formula & space group & system & functional & remark & result \\
\hline
TiPo & #194 & Hf$_\text{Ti}$, x_Hf = 5.56% & PBEsol & doubtful: the cells may differ in a second way, such as a distortion that only some of them made, so their differences needn't come from the stated change & unit-cell edge length a 3.735 Å; cell parameter along the c axis 7.531 Å; average bond length at the dopant site (6 nearest neighbors) 2.994 Å; relative variation of the volume per atom 0.860 % \\
Ni$_4$Rh(1 1 0) surface & #87 & d$_{slab}$ = 11.9 Å & HSE06 & doubtful: it includes the strain energy of another functional's geometry & surface formation energy 1.6 J/m^2 \\
WBa$_2$O$_5$ & #62 & Pb$_\text{W}$, substituted fraction x = 1/4 & r2SCAN & - & substitutional energy 9.1 eV \\
A15 AuTa$_3$ & - & Nb$_\text{Au}$, x_Nb = 6.25% & r2SCAN & - & density of states within about 0.4 eV of the Fermi energy 1.004 states/eV per atom \\
IrTe$_6$I$_3$ & #167 & - & HSE06+D3 & - & calculated largest gap near E$_F$ 1.535 eV; calculated highest occupied to lowest unoccupied eigenvalue gap 1.535 eV \\
Zn$_3$CuAu$_2$Sc$_3$(10$\bar{1}$0) surface & #189 & d$_{slab}$ = 18.2 Å & r2SCAN+SOC & - & work function φ 3.7 eV \\
Au$_3$Sc(1 0 0) surface & #59 & d$_{slab}$ = 9.6 Å & PBEsol & - & surface formation energy 1.3 J/m^2 \\
ScY$_3$C$_2$Se$_2$(11$\bar{2}$0) surface & #156 & d$_{slab}$ = 9.1 Å & HISS & - & calculated smallest direct gap 1.206 eV \\
ScVFe2 & P4/mmm & (110) surface, 4.1 Å film & WC & doubtful & calculated E$_g$ 0.0 eV \\
La$_3$Sb & #221 & - & SG4 & - & density of states within about 0.4 eV of the Fermi energy 1.188 states/eV per atom \\
Bi$_2$La$_3$Te(0 0 1) surface & #71 & d$_{slab}$ = 13.8 Å & optPBE-vdW & - & work function φ 3.6 eV \\
paratellurite (tellurium dioxide) & - & Sc$_\text{Te}$, substituted fraction x = 1/16 & r2SCAN+rVV10 & - & total spin magnetic moment of the cell 1 μ_B; largest local magnetic moment (spin contribution) 0.091 μ_B \\
InGa4Te7 & Pmn21 & Si substituting for Ga (site 2 of 2), 1 in 8 & PBEsol & - & substitutional energy 0.5 eV \\
GaMnLa$_3$S$_7$ & #173 & - & PBEsol & not the ground state & G$_H$ 30.09 GPa; E$_{Hill}$ 77.63 GPa; elastic constant C$_{11}$ 109.3 GPa; elastic constant C$_{12}$ 36.78 GPa; elastic constant C$_{13}$ 49.19 GPa; elastic constant C$_{33}$ 72.26 GPa \\
Pt$_4$Mo & #139 & - & r2SCAN & - & density of states within about 0.2 eV of the Fermi energy 0.931 states/eV per atom \\
Pb7S3Se4 & C2/m & (100) surface, 8.6 Å film & LDA & - & conduction band minimum below the vacuum level 4.3 eV \\
Ta$_2$Nb$_5$TiC$_6$ & #38 & - & r2SCAN & - & average distance between Nb and its 5 nearest neighbours 2.203 Å \\
CsRbK2Pt2Te4 & C2 & - & HISS & - & hole effective mass m$_h$* harmonically averaged over directions 0.581 m_e; G$_H$ 9.43 GPa; E$_{Hill}$ 25.10 GPa; frequency of the highest optical mode at Γ in the computed cell 187.7 cm^-1; alloy formation enthalpy from the Imm2 parent compounds RbKPtTe$_2$ and CsKPtTe$_2$ 0.834 meV atom⁻¹; ν$_{VRH}$ 0.330 \\
CuLa$_3$(1 0 0) surface & #44 & d$_{slab}$ = 3.6 Å & r2SCAN+SOC & - & calculated E$_g$ 0.0 eV \\
Ga$_2$In$_6$TeSe$_7$ & - & Cd$_\text{In}$ (site 3 of 6) in a sheet, substituted fraction x = 1/12 & r2SCAN+D3(BJ) & - & total spin magnetic moment of the cell 1 μ_B; largest local magnetic moment (spin contribution) 0.114 μ_B \\
NbMo3W2CN5 & Pm & - & PBEsol & - & E$_f$ -0.6 eV/atom \\
Cd2SnPbAs2Sb2 & P1 & - & r2SCAN & - & E$_f$ -0.1 eV/atom \\
Fe$_4$Y$_3$B$_4$C$_3$ & #139 & - & r2SCAN & - & density of states within about 0.4 eV of the Fermi energy 0.454 states/eV per atom; spin polarisation of the electronic states near the Fermi level -43.13 %; largest local magnetic moment (spin contribution) 2.084 μ_B \\
ScRbCs$_2$F$_6$ & - & (110) film, thickness t ≈ 13 Å (ordered-cell indices), Cl substitution at the outermost F sites & r2SCAN & - & E$_{vac}$ − E$_{VBM}$ 6.1 eV \\
ordered inverse spinel zinc orthotitanate & - & Se$_\text{O}$ (next to 1 Ti and 3 Zn), substituted fraction x = 1/16 & r2SCAN+D3(BJ)-ATM & - & substitutional energy 3.9 eV \\
AsSeCl & #156 & sheet, layer count 2 & rSCAN & doubtful & E$_{vac}$ − E$_{VBM}$ 4.7 eV \\
Ga$_4$V$_2$Hf & #139 & - & r2SCAN & - & average volume per atom 15 A^3/atom \\
MgCs$_2$Br$_4$(1 0 0) surface & #139 & d$_{slab}$ = 8.0 Å & HSE06 & - & E$_{vac}$ − E$_{VBM}$ 6.0 eV \\
plutonium tribromide (PuBr$_3$) & #63 & sheet, 1L nanosheet & LDA (VWN) & - & magnetic moment 1.2 Bohr magnetons per atom \\
Co$_3$Ge$_2$(10$\bar{1}$1) surface & #166 & d$_{slab}$ = 12.5 Å & PBEsol & - & magnetic moment 0.3 Bohr magnetons per atom \\
Cu$_3$Ag$_2$(1 0 1) surface & #129 & d$_{slab}$ = 11.3 Å & GAM & - & work function φ 4.1 eV \\
Cr$_2$Ti$_3$Si$_3$ & #193 & vanadium at the Ti position, substituted fraction x = 1/12 & PBEsol & - & density of states within about 0.4 eV of the Fermi energy 0.819 states/eV per atom \\